First-principles data

bixbyite In2O3, Fe interstitial, +2 charge state with 4 unpaired e⁻; DFT-HSE06 (remark: rough, as an atom is too loosely held to be harmonic; rough, as it relaxed to another structure than r2SCAN's; that move may be an artifact of one k-point); k_stretch(Fe–O) for the 3 nearest O atoms 3.4 eV/Å²; Fe–O stretching force constant for the 4th to 6th nearest O atoms -0.9 eV/Å²; Fe–In stretching force constant for the nearest In atom 7.8 eV/Å²